compound; case; functional; remark; result
OH-terminated amorphous Al₂O₃ (7.2 OH nm⁻²); "C atom (in a molecule with no bond to the surface; bonded to 3 H and Si; one of 3 alike) of intact adsorbed SiMe3(NEt2), adsorbed at an areal density of 0.90/nm²"; PBEsol ΔSCF on r2SCAN+rVV10 geometries; "its lab check passed, but had no case like this; one small patch, and a learned potential made the glass; the surface is metastable, as it has a lower form"; BE(C 1s) relative to E_vac of the surface prior to adsorption (single-line experimental calibration) 289.19 eV
hydroxylated wz-ZnO(0001) (5.6 μ-OH nm⁻²); "C atom (in C9H17N2Zr; bonded to H, 2 C and Zr; one of 5 alike) of the adsorbed product of the step O-H* + ZrCp(NMe2)3 → O-Zr(C5H5)(NMe2)2* + HNMe2, adsorbed at an areal density of 0.92/nm²"; PBEsol ΔSCF on r2SCAN+rVV10 geometries; "its lab check passed, but had no case like this; the slab has an unscreened polarization field; the slab's own field lowers the top's lines by roughly 0.2 eV against the substrate's; the product may have lower forms"; BE(C 1s) relative to E_vac of the surface prior to adsorption (single-line experimental calibration) 287.77 eV
amorphous HfO2 with 6.7 OH per nm²; "C atom (in CH3Cl2Si; bonded to 3 H and Si) of reacted SiMeCl3 (split into CH3Cl2Si (on O) and Cl (on Hf)), coverage 0.84 per nm²"; r2SCAN ΔSCF on r2SCAN+rVV10 geometries; "its lab check passed, but had no case like this; one small patch, and a learned potential made the glass; other products may be lower"; BE(C 1s) relative to E_vac of the surface prior to adsorption (single-line experimental calibration) 289.02 eV
bare Cu(100) slab; C atom (bonded to 3 C and Ru) of intact adsorbed Ru(EtCp)2, adsorbed at an areal density of 0.99/nm²; PBEsol ΔSCF on r2SCAN+rVV10 geometries; "its lab check passed, but had no case like this; partly dissociated, with a bond stretched by over 18%"; C 1s binding energy (referenced to the Fermi level, calibrated to one measured line) 284.98 eV
bare Pd(111) slab; "C atom (in C6H5CoO; bonded to O and Co, and to Pd of the surface) of the adsorbed product of the step CoCp(CO)2 → Co(C5H5)(CO)* + CO*, adsorbed at an areal density of 0.95/nm²"; RPBE ΔSCF on r2SCAN+rVV10 geometries; "its lab check passed, but had no case like this; may be in another magnetic state; the product may have lower forms"; C 1s binding energy (referenced to the Fermi level, calibrated to one measured line) 285.54 eV
α-cristobalite SiO2(101) with 4.9 single silanols per nm²; "C atom (in C4H10O2Sb; bonded to 2 H, O and C; C-O 1.43 Å, C-C 1.51 Å) of the adsorbed product of the step O-H* + Sb(OEt)3 → O-Sb(OEt)2* + EtOH, coverage 0.61 per nm²"; PBEsol ΔSCF on r2SCAN+rVV10 geometries; "its lab check passed, but had no case like this; the product may have lower forms; less sure, as electrons probably drifted into a level that the hole pulls down"; BE(C 1s) relative to E_vac of the surface prior to adsorption (single-line experimental calibration) 291.55 eV
bare Ru(0001) slab; C atom (bonded to 3 H and Hf, and to 3 Ru of the surface) of intact adsorbed Hf(MeCp)2Me(OMe), adsorbed at an areal density of 0.63/nm²; r2SCAN ΔSCF on r2SCAN+rVV10 geometries; "its lab check passed, but had no case like this; partly dissociated, with a bond stretched by over 18%; at best metastable, as a reacted form is lower"; C 1s binding energy (referenced to the Fermi level, calibrated to one measured line) 284.71 eV
fluorine-terminated anatase TiO₂(101) with 5.2 terminal and 5.2 bridging F atoms per square nanometre; C atom (bonded to 3 H and O) of intact adsorbed MeOH, adsorbed at an areal density of 0.86/nm²; r2SCAN ΔSCF on r2SCAN+rVV10 geometries; its lab check passed, but had no case like this; BE(C 1s) relative to E_vac of the surface prior to adsorption (single-line experimental calibration) 292.95 eV
bare m-ZrO₂(001) surface; "C atom (in C5H7O2; bonded to 3 H and C; one of 2 alike) of reacted acetylacetone (enol) (split into C5H7O2 (on Zr) and H (on O)), adsorbed at an areal density of 0.93/nm²"; HSE06 ΔSCF on r2SCAN+rVV10 geometries; "its lab check passed, but had no case like this; the surface is metastable, as it has a lower form; other products may be lower"; BE(C 1s) relative to E_vac of the surface prior to adsorption (single-line experimental calibration) 290.86 eV
bare Ta(110) slab; C atom (bonded to 3 H and C) of intact adsorbed EtOH, adsorbed at an areal density of 0.81/nm²; RPBE ΔSCF on r2SCAN+rVV10 geometries; at best metastable, as a reacted form is lower; C 1s binding energy (referenced to the Fermi level, calibrated to one measured line) 285.56 eV
silicon (100) surface (2×1) whose dimers each carry one hydrogen atom and one OH group, with all the groups on the same side of the row; "C atom (in a molecule with no bond to the surface; bonded to 3 H and N; one of 6 alike) of intact adsorbed HfCp(NMe2)3, adsorbed at an areal density of 0.85/nm²"; HSE06 ΔSCF on r2SCAN+rVV10 geometries; "its lab check passed, but had no case like this; the surface is metastable, as it has a lower form"; BE(C 1s) relative to E_vac of the surface prior to adsorption (single-line experimental calibration) 290.42 eV
β-Si3N4(0001) with 6.0 NH2 and 6.0 NH per nm²; "C atom (in a molecule with no bond to the surface; bonded to 3 H and N; one of 8 alike) of intact adsorbed Sn(NMe2)4, coverage 0.67 per nm²"; HSE06 ΔSCF on r2SCAN+rVV10 geometries; its lab check passed, but had no case like this; BE(C 1s) relative to E_vac of the surface prior to adsorption (single-line experimental calibration) 290.49 eV